{"formula": "lanthanum manganese iridium silicide La2MnIr3Si4", "sg": "#115", "case": "V_{Si}⁰ (site 2 of 3), 30 atoms per supercell, pure elements as reference", "xc": "DFT-r2SCAN", "formation enthalpy [eV]": 2.4}
{"formula": "ordered K0.5Na0.5Li2AgI4", "sg": "#8", "xc": "HISS", "atomic volume [Å3/atom]": 38}
{"formula": "Zn2Sn2PBi3", "sg": "#5", "xc": "vdW-DF3-opt1", "computed bandgap energy [eV]": 0.0}
{"formula": "ordered NbWSe0.5Te3.5", "sg": "#156", "case": "Bi_{Te} (site 6 of 7), sublattice concentration 1/21", "xc": "r²SCAN+rVV10", "unit-cell parameter a [Å]": 3.576, "c-axis length [Å]": 28.16, "average distance from the impurity site to the 3 nearest atoms [Å]": 3.008, "atomic volume change ΔΩ/Ω_0 [%]": 0.179}